We ran PET-OMAD-S (machine-learned potential) on Ag4 In1 (space group I4/m) and found that its volume is 17 Å³/atom.